Calculated properties

monoclinic ZrO₂, space group P21/c, doped with scandium (6.25% of cation sites) and containing 1.56% compensating oxygen vacancies, coherent with the (001) plane of the polar phase at +3% biaxial strain, in its own most stable orientation, one SQS supercell (Zr₃₀Sc₂O₆₃) / PBEsol (remark: not checked against measurements) / relative energy (polar Pca2_1 film = 0) -113.3 meV per formula unit
the gas-phase ligand exchange BBr3 + AlCl3 → BBr2Cl + AlBrCl2 / transition-state theory with Eckart tunneling on PW6B95-D3(BJ)//ωB97X-D3(BJ) (remark: not checked against measurements; overstated, as the saddle lies below the reactants) / decadic logarithm of the reaction rate constant in cm³ per molecule per second at 100 °C in the high-pressure limit -11.3 / decadic logarithm of the reaction rate constant in cm³ per molecule per second at 200 °C in the high-pressure limit -12.0 / decadic logarithm of the reaction rate constant in cm³ per molecule per second at 300 °C in the high-pressure limit -12.5 / decadic logarithm of the reaction rate constant in cm³ per molecule per second at 400 °C in the high-pressure limit -12.8
Si, B at an interstitial site (Bᵢ), global-minimum configuration found for each charge state / HSE06 / P_min (q = -1, EF at VBM), lowest principal value of the elastic dipole tensor Pij (P > 0 for expansion) -6.9 eV / intermediate principal value of the force dipole tensor (elastic dipole, positive for dilation of the crystal) in the -1 charge state, EF at the valence band top -6.6 eV / largest elastic dipole eigenvalue at charge -1, Fermi energy at the valence-band maximum (positive if the lattice expands) 15.5 eV
bond scission of adsorbed BHCl that gives BCl* and H* on ruthenium (0001) / optB88-vdW//rev-vdW-DF2 (remark: the same calculation in rev-vdW-DF2 missed its lab check) / transition-state energy relative to the adsorbed reactant 0.01 eV
dication [Pd(C₂H₇NO)(H₂O)₂]²⁺ in water, square planar, singlet, ligand bound by 1 alcohol OH and 1 amine N, protonated at coordinated alcohol O; ligand, in any protonation state: ethanolamine / ωB97M-V/SMD//B3LYP-D4 with no outer waters / net atomic charge of palladium from intrinsic atomic orbitals 1.00 e / intrinsic atomic orbital charge on the ethanolamine ligand 0.61 e / average intrinsic atomic orbital (IAO) charge per coordinated water molecule 0.19 e / highest IAO charge on any H atom 0.453 e
aqueous-phase H₃PO₄ attack that cleaves the Y–O bond of the Y-silicate model cluster Y(OH)₂(H₂O)-OSi(OH)₃, 3 additional explicit water molecules, 1 M etchant, pathway in which the metal first binds the incoming group / PBE0-D3(BJ)/SMD//B3LYP-D4 (remark: this method missed its lab check; the change with temperature is unreliable; rough, as its top isn't a saddle; the metal has fewer neighbors than in many solids, so may react far more easily than its film; the metal may hold too few waters; ωB97M-V's barriers on metals are below measured ones; forms with a further bridge, which can be much lower, were left out) / log10 of the Eyring rate constant per bond (s⁻¹) at 80 °C and 1 M etchant 6.9 / log10 of the Eyring rate constant per bond (s⁻¹) at 160 °C and 1 M etchant 8.0
gaseous CHI2, name: diiodomethyl radical / ωB97M-V//ωB97X-D3(BJ) / energy change of the cation on relaxation from the neutral geometry -0.08 eV / energy change on structural relaxation of the anion after vertical electron attachment -0.91 eV
borophosphosilicate glass with three B and two P to 14 Si (modelled as Si28B6P4O75), one NH3 molecule / PBE0-D3(BJ) on r²SCAN+rVV10 geometries (remark: not checked against measurements; the glass is a bond-switching model; in some cells a lower path may be missing, or the barrier is only a lower bound for its path) / median permeation activation energy EP (5 cells, maximum along the most favorable pathway through the glass, measured from the free gas) 0.45 eV
Mg-doped zincblende Al₀.₇₅Sc₀.₂₅N (6.25% cation substitution) with charge-compensating vacancies on 2.08% of the N sites, zero external stress, random alloy modelled by one Al₃₃Sc₁₂Mg₃N₄₇ SQS / r²SCAN+rVV10 (remark: not checked against measurements) / cell parameter a 4.509 Å
Gd substituting for Hf at a (011)-oriented head-to-tail 90° domain wall in ferroelectric orthorhombic HfO₂ (Pca21), (a,c,b) twin with b and c interchanged, q = -1, defect site (0, 0, 0) in the nonpolar reference cell, 1 defect per 74 Å² of DW, DW migration with each O staying inside its cation tetrahedron / HSE06 on r²SCAN+rVV10 geometries (remark: not checked against measurements; the periodic cell distorts the wall's potential step; the wall slides freely from some places; uncorrected for its images' field, which can attract the wall) / overall activation energy for the domain wall to cross the defect, easier direction 0.239 eV / overall energy barrier for the domain wall to pass the defect, harder direction 0.278 eV
2H-MoS₂, vacancy-vacancy pair (VMo–VS), 2H polytype, at the measured lattice, charge 0, atom: S with 2 Mo at 2.28 Å, part of the defect / PBEsol ΔSCF on r²SCAN geometries (remark: such values missed their lab check, which had only other elements; less sure, as charge may have moved towards the hole) / S 2p core-level binding energy shift from the defect-free crystal -0.01 eV
[Bi(C₂H₈NO)(OH)(H₂O)₅]³⁺(aq), distorted pentagonal bipyramidal, singlet, ligand bound by 1 alcohol OH, protonated at amine N and coordinated alcohol O; ligand, in any protonation state: ethanolamine / B3LYP-D4/C-PCM with no outer waters / r(O–H) for the most positive H 0.972 Å / zero-point vibrational energy (ZPVE) 652.0 kJ/mol / coordination number of bismuth 7
a-In-Ga-O (cation ratio In:Ga = 1:1), In atom (with a share of the trapped electrons; neighbours O at 2.10, 2.16, 2.21 and 2.26 Å; nearest metal Ga at 2.53 Å; 4.94 Å from the defect) at interstitial H (charge -1; as a hydroxyl; nearest metals Ga at 2.6 Å, In at 2.6 Å, In at 2.6 Å, In at 2.7 Å and In at 3.2 Å) / r2SCAN (remark: not checked against measurements; a learned potential made the glass; it may ionize in a larger cell; metals trap two of the electrons, and in HSE06 such forms are almost never as stable as charge +1; without the cell's charged background, about 0.2 eV higher per unit of positive charge; with the core hole its sign may differ) / initial-state indium 1s core-electron binding energy minus its mean value in the film without defects -0.11 eV / initial-state contribution to the In 1s binding energy shift, referenced to the same atom with no defect present -0.45 eV
atomic F adsorbed on GaN(0001), with three F for every four top Ga atoms, coverage 0.95 per nm² / r²SCAN+rVV10 (remark: a self-trapped state could be lower; the gap nearly closes, so it's sensitive to the cell and method; the slab has an unscreened polarization field; a bond of the surface opens) / deformation energy of the surface 1.23 eV / ΔE_int of the deformed adsorbate and slab -4.12 eV / non-local van der Waals contribution to the adsorption energy -0.15 eV / change in zero-point energy upon adsorption 0.05 eV / highest adsorbate harmonic frequency 396 cm⁻¹
Ni_Si in Mo₃Si(110) (Si-terminated, top-plane site) / rev-vdW-DF2 (remark: this method missed its lab check on pure metals) / substitutional defect formation energy E_f (μ_Ni from ferromagnetic bulk Ni, μ_Si from bulk Si) 1.86 eV / solute segregation energy (zero at the corresponding site 3.2 Å deep, negative where this site is more stable) 0.84 eV
gas-phase reaction Ge(NEt2)4 → Ge(NHEt)(NEt2)3 + C2H4 / transition-state theory on ωB97M-V//PBE0-D3(BJ) (remark: not checked against measurements) / decadic logarithm of k∞ in s⁻¹ at a temperature of 200 °C -16.9 / decadic logarithm of k∞ in s⁻¹ at a temperature of 300 °C -11.6 / decadic logarithm of k∞ in s⁻¹ at a temperature of 400 °C -7.9